Calculated properties

amorphous Al2O3 with 7.2 OH per 100 Å² of surface, reaction C3H9Si* + H2O → C3H10OSi + H* at a full inhibitor layer of (dimethylamino)trimethylsilane (bound by SiMe3(NMe2) + H* → SiC3H9* + C2H7N; 2.7 per nm²), 1.11 nm² periodic slab model
functional: HSE06-D3(BJ)//r2SCAN+rVV10
remark: r2SCAN+rVV10 missed its lab check on layers' densities and losses; a higher saddle may lie on the way; a lower path may exist; one patch of a glass that a learned potential made; the slab has a lower form
activation barrier (from the adsorbed state): 1.82 eV
transition-state energy (relative to the separated reactants): 1.06 eV

gas-phase reaction Hf(CH3)2Cp2 → Hf(CH2)Cp2 + CH4
functional: PBE0-D3(BJ)
magnitude of the transition state's imaginary frequency: 1126 cm-1
C-H distance in the transition state (breaking bond): 1.711 Å
Hf-C distance in the transition state (breaking bond): 2.507 Å
C-H distance in the transition state (forming bond): 1.354 Å

gaseous Ir(CO)3(NO)⁺, doublet, cation of: tricarbonyl(nitrosyl)iridium
functional: ωB97X-D3(BJ)
highest Hirshfeld spin population on one carbonyl ligand: 0.02
Hirshfeld spin population on the nitrosyl ligand: 0.89

amorphous gallium zinc oxide with an atomic Ga:Zn ratio of 1:1, Zn atom (neighbours O at 1.86, 1.87 and 2.02 Å; nearest metal Zn at 2.79 Å; 1.94 Å from the defect) at an O vacancy (charge +1; the missing O was bonded to 1 Ga and 2 Zn; nearest metals Ga at 1.6 Å, Zn at 1.9 Å, Zn at 1.9 Å, Zn at 3.4 Å and Zn at 3.5 Å)
functional: r2SCAN
remark: not checked against measurements; a learned potential made the glass; the isotropic part lacks core polarization; this form is never the stable one in HSE06
isotropic ⁶⁷Zn hyperfine coupling: 36.9 MHz
principal ⁶⁷Zn hyperfine value (smallest in size): 29.5 MHz
principal ⁶⁷Zn hyperfine value (middle in size): 34.4 MHz
principal ⁶⁷Zn hyperfine value (largest in size): 46.8 MHz

an O vacancy in amorphous In-Ga-Zn oxide (In:Ga:Zn = 3:1:1), mean over 3 sites with 2 In + 1 Ga + 1 Zn around the O site, Fermi level at the conduction band minimum, against ½O2
functional: HSE06
remark: a learned potential made the glass; not checked against measurements
formation energy (charge +2): 2.18 eV

gaseous Ta(NtBu)(NMe2)3⁻, doublet, anion of: (tert-butylimido)tris(dimethylamido)tantalum
functional: ωB97X-D3(BJ)
remark: the ion is at best metastable
Hirshfeld charge on the Ta atom: 0.55 e
Hirshfeld charge on the tert-butylimido ligand: -0.55 e
least positive Hirshfeld charge on one dimethylamido ligand: -0.37 e
most positive Hirshfeld charge on one dimethylamido ligand: -0.30 e
Hirshfeld spin population on the Ta atom: 0.76
Hirshfeld spin population on the tert-butylimido ligand: 0.02

c-BN, pair made of a substitutional oxygen impurity at the nitrogen site and a substitutional carbon impurity at the nitrogen site (O_N–C_N), charge 0, atom: B with 1 C at 1.52 Å, 2 N at 1.54 Å and 1 O at 1.74 Å, 1.5 Å from the defect
functional: PBEsol ΔSCF on r2SCAN geometries
remark: such values missed their lab check, which had only other elements
core-level B 1s binding-energy shift (relative to the perfect crystal): -0.41 eV

gaseous W(NH2), name: amidotungsten
functional: PBE0-D3(BJ)//ωB97X-D3(BJ)
remark: not checked against measurements; a ground state's spin is unsure
vertical ionization energy: 6.61 eV
adiabatic ionization energy: 6.60 eV
vertical electron affinity: 0.53 eV
adiabatic electron affinity: 0.61 eV

ferroelectric orthorhombic HfO2, substitutional erbium impurity at the hafnium site (Er_Hf)
functional: r2SCAN
unpaired electrons outside 4f shells (charge +1): 0.0
unpaired electrons outside 4f shells (charge 0): 1
unpaired electrons outside 4f shells (charge -1): 0.0

amorphous SiO2 with 4.1 OH per 100 Å² of surface, reaction Mo(CO)6 → Mo(CO)5* + CO, 1.45 nm² periodic slab model
functional: ωB97M-V//r2SCAN+rVV10
remark: r2SCAN+rVV10 missed its lab check on barriers; one patch of a glass that a learned potential made; the slab has a lower form
activation barrier (from the adsorbed state): 0.99 eV
transition-state energy (relative to the separated reactants): 0.22 eV

Ce-doped polar orthorhombic Hf0.5Zr0.5O2 (Pca2₁) with Ce on 12.5% of cation sites, (001) film, +2% epitaxial strain, one Hf14Zr14Ce4O64 SQS supercell
functional: PBEsol
remark: not checked against measurements
mean static permittivity (at fixed strain): 29.9
static permittivity normal to the film (at fixed strain): 31.0
mean optical permittivity: 5.67
static permittivity along the long axis a (at fixed strain): 25.0
static permittivity along b (at fixed strain): 33.6
static permittivity along the polar axis c (at fixed strain): 31.0

formation of H⁺ and NiH by cleavage of the rearranged molecular ion NiH2⁺ in the gas phase
functional: ωB97M-V//ωB97X-D3(BJ)
remark: not checked against measurements
dissociation energy at 0 K: 8.15 eV

HfZrO4 (P21, #4), substitutional arsenic impurity at the oxygen site (As_O), ordered alloy, 2a site coordinated by 2 Zr, 1 Hf and 1 O at an average distance of 2.21 Å, under the growth conditions most favorable for this defect, Δμ_As = 0 eV and Δμ_O = -4.18 eV relative to the elemental phases
functional: r2SCAN with HSE06 band edges
remark: an unsure finite-size correction; not checked against measurements
formation energy with Fermi level at valence band top (charge +7): -10.96 eV
formation energy with Fermi level at valence band top (charge +6): -8.49 eV
formation energy with Fermi level at valence band top (charge +5): -7.42 eV
formation energy with Fermi level at valence band top (charge +4): -4.69 eV

CH3CH2CH3(ads) → CH3CH2CH2(ads) + H(ads) on the Ru(10-15) surface
functional: r2SCAN+rVV10//rev-vdW-DF2
remark: the same calculation in rev-vdW-DF2 missed its lab check
activation barrier from the adsorbed reactant: 0.50 eV
energy of the transition state relative to the gas-phase reactant: -0.42 eV

InGaZnO4 (amorphous, low density, 4.75 g/cm³), O atom (bonded to 4 In; 3.76 Å from the defect) at an O vacancy (charge +2; the missing O was bonded to 1 In, 1 Ga and 1 Zn; nearest metals In at 2.3 Å, Zn at 2.4 Å, Ga at 2.7 Å, Zn at 2.9 Å and Zn at 3.5 Å)
functional: HSE06 on r2SCAN geometries
remark: such values missed their lab check; a learned potential made the glass; includes a lasting rearrangement of the glass; the sign means little, as η is near 1
quadrupole coupling C_Q of ¹⁷O: 2.80 MHz

rutile MgF2 (P42/mnm, #136), substitutional antimony impurity at the magnesium site (Sb_Mg)
functional: r2SCAN with HSE06 band edges
remark: the host's gap may be too narrow
transition level above valence band (+1/0): 6.72 eV
transition level below conduction band (+1/0): 2.74 eV
transition level above valence band (0/-1): 7.90 eV
transition level below conduction band (0/-1): 1.57 eV
transition level above valence band (-1/-2): 8.56 eV
transition level below conduction band (-1/-2): 0.91 eV

gaseous ReO2Cl3, name: trichlorodioxorhenium
functional: binary-encounter-Bethe (BEB) theory on Hartree-Fock orbitals with an ωB97M-V threshold
remark: not checked against measurements; Hartree-Fock's electronic state may differ from DFT's
total electron-impact ionization cross section at 100 eV: 14.3 Å²
total electron-impact ionization cross section at 200 eV: 11.7 Å²
total electron-impact ionization cross section at 500 eV: 7.03 Å²
total electron-impact ionization cross section at 1000 eV: 4.30 Å²

the aqueous reaction CH3C(O)OOH + Si(SiH3)3(SiH2OH) → CH3COOH + Si(SiH3)3(OSiH2OH), undissociated molecules at 1 mol/L in pure water, no explicit solvent
functional: LC-ωPBE-D3(BJ)/SMD//B3LYP-D4
remark: checked against only a few measurements
Gibbs energy of reaction at 25 °C: -491.3 kJ/mol

gas-phase reaction Hf(NMe2)3(OiPr) → Hf(NMe2)3(OH) + propene
functional: PBE0-D3(BJ)
magnitude of the transition state's imaginary frequency: 1896 cm-1
C-H distance in the transition state (breaking bond): 1.327 Å
O-C distance in the transition state (breaking bond): 1.990 Å
O-H distance in the transition state (forming bond): 1.326 Å

bare Si(100), with buckled dimers (p(2×2)), F atom (bonded to C; one of 3 alike) of intact adsorbed CF3COOH, coverage 0.85 per nm²
functional: r2SCAN+rVV10
remark: at best metastable, as a reacted form is lower
bond length F-C: 1.34 Å
height above the adsorbate-free surface's top heavy atom: 2.6 Å

chlorine atom adsorbed on the clean (100) facet of ZrN, surface coverage 0.73 /nm²
functional: rev-vdW-DF2
remark: the same calculation in r2SCAN+rVV10 missed its lab check; the program warned about an electronic state
adsorption energy (negative if bound): -4.62 eV
adsorption energy (against half a free Cl2 molecule): -3.20 eV

SiH4* + Cl* → SiH3* + HCl* on Si-terminated NiSi2(111)
functional: rev-vdW-DF2
remark: this method missed its lab check; only an estimate, as no saddle converged
activation barrier from the separately adsorbed reactants: 1.29 eV

amorphous In-Ga-Zn oxide (In:Ga:Zn = 5:1:3), O atom (neighbours Zn at 1.97 Å (which has 4 O), In at 2.13 Å (5 O), In at 2.22 Å (4 O), In at 2.35 Å (6 O); 2.66 Å from the defect) at an O vacancy (charge 0; the missing O was bonded to 3 In and 1 Ga; nearest metals In at 2.0 Å, In at 2.1 Å, In at 2.3 Å, Ga at 2.6 Å and In at 3.5 Å), 1 eV broadening, energy scale calibrated to ZnO's measured peak
functional: r2SCAN with a full core hole
remark: such values missed their lab check; a learned potential made the glass; it may ionize in a larger cell
onset of the O K-edge absorption (where the cross-section reaches 0.25 Mb): 531.10 eV
centroid of the O K-edge absorption (over 528 to 548 eV): 538.16 eV
peak energy of the O K-edge absorption (1st of 2 peaks): 533.8 eV
peak energy of the O K-edge absorption (2nd of 2 peaks): 535.5 eV

electron-attachment-induced cleavage of vapor-phase YCl2Br into neutral YClBr and the atomic chlorine anion
functional: CCSD(T)//ωB97X-D3(BJ)
remark: not checked against measurements
thermochemical threshold energy at 0 K: 1.78 eV